{"compound": "Cd3SeTe2", "space_group": "I-4m2", "method": "SG4", "calculated electronic band gap [eV]": 0.6}
{"compound": "Ti5Pt3", "space_group": "P4/mmm", "method": "HSE", "calculated electronic band gap [eV]": 0.0}
{"compound": "CaZr₂Ru₂", "space_group": "I4/mmm", "method": "DFT-LDA", "calculated electronic band gap [eV]": 0.0}
{"compound": "ordered AlAs₀.₂Sb₀.₈", "space_group": "R3m", "system": "-2.4% biaxial strain in (0001), no Poisson relaxation", "method": "HSE03", "calculated electronic band gap [eV]": 1.1}
{"compound": "L12 Pt₃Co", "method": "GGA-PBEsol", "calculated electronic band gap [eV]": 0.0}
{"compound": "KCuS", "space_group": "Cmcm", "method": "HSE03", "calculated electronic band gap [eV]": 2.8}
{"compound": "In₂CuO₄", "space_group": "P4/ncc", "method": "HSE", "remark": "not the ground state", "calculated electronic band gap [eV]": 1.6}
{"compound": "SbAsN6", "space_group": "R3", "method": "EV93", "calculated electronic band gap [eV]": 1.0}
{"compound": "PtPbF₆", "space_group": "R-3", "method": "HSE", "calculated electronic band gap [eV]": 4.3}
{"compound": "RbMg₄P₃", "space_group": "P4/mmm", "method": "GGA-PBEsol", "calculated electronic band gap [eV]": 1.2}
{"compound": "Rb2PbSe2O8", "space_group": "R-3m", "method": "EV93", "calculated electronic band gap [eV]": 4.1}
{"compound": "In4Ga2AlAsSb6", "space_group": "Cm", "method": "DFT-LDA", "calculated electronic band gap [eV]": 0.0}
{"compound": "KLaIn₂Br₆", "space_group": "R3", "method": "HSE", "calculated electronic band gap [eV]": 4.1}
{"compound": "Ag₂PbBr₄", "space_group": "C2/m", "system": "ε_biax = -0.75% in the (010) plane", "method": "DFT-LDA", "calculated electronic band gap [eV]": 2.2}
{"compound": "Hf₂MoAu", "space_group": "P4/mmm", "method": "HSEsol", "calculated electronic band gap [eV]": 0.0}
{"compound": "La₂Zn₂AsSbO₂", "space_group": "P4mm", "system": "ε_biax = +0.8% in the (001) plane", "method": "r2SCANh", "calculated electronic band gap [eV]": 1.0}
{"compound": "Sc3InN4", "space_group": "Pm-3m", "system": "at 6 GPa", "method": "evGW@r2SCAN", "calculated electronic band gap [eV]": 1.2}
{"compound": "tetragonal PbTiO3", "space_group": "P4mm", "system": "-0.75% uniaxial strain along [110]", "method": "HSE", "calculated electronic band gap [eV]": 3.0}
{"compound": "ordered Sn₀.₈Ge₀.₂S", "space_group": "I4", "method": "DD-RSH-CAM", "calculated electronic band gap [eV]": 0.6}
{"compound": "Ag₃CoAl₄", "space_group": "P4/mmm", "method": "HSE", "calculated electronic band gap [eV]": 0.0}
{"compound": "Ag4Cl3Br", "space_group": "I-42m", "system": "+0.75% uniaxial strain along [001]", "method": "DFT-LDA", "calculated electronic band gap [eV]": 0.9}
{"compound": "B2NAs", "space_group": "I-42d", "method": "DSH", "calculated electronic band gap [eV]": 3.1}
{"compound": "YAu₂As₂", "space_group": "P-3m1", "method": "optB88-vdW", "calculated electronic band gap [eV]": 0.0}
{"compound": "Pt3AuInSn", "space_group": "P3m1", "method": "HSE", "calculated electronic band gap [eV]": 0.0}